When a neutral Mg vacancy in YMgAu (space group P-62m) is calculated with r²SCAN, the ΔM_tot per vacancy is 0.00 Bohr magnetons.
We ran r²SCAN+rVV10 on a neutral Ga vacancy in defect chalcopyrite CdGa2Te4 (space group I-4) and found that its ΔM_tot per vacancy is 1 Bohr magnetons.
We ran r²SCAN on a neutral N vacancy in Ti5MoN6 (space group C2/m) and found that its ΔM_tot per vacancy is 0.00 Bohr magnetons.
We ran r²SCAN+U on a neutral Ni vacancy in BiNiO3 (space group P-1) and found that its ΔM_tot per vacancy is 0.00 Bohr magnetons.
When a neutral Se vacancy defect in silicon monoselenide (SiSe) (space group Pmna, #53) is calculated with r²SCAN, the ΔM_tot per vacancy is 0.00 Bohr magnetons.
We ran r²SCAN+rVV10 on a neutral Te vacancy defect in La2PbTe (space group P4/mmm, #123) and found that its ΔM_tot per vacancy is 0.00 Bohr magnetons.
When a neutral La vacancy defect in LaAuCd (space group P-62m, #189) is calculated with r²SCAN, the ΔM_tot per vacancy is 0.00 Bohr magnetons.
We ran r²SCAN on a neutral N vacancy defect in Hf11N12 (space group P-1, #2) and found that its ΔM_tot per vacancy is 0.00 Bohr magnetons.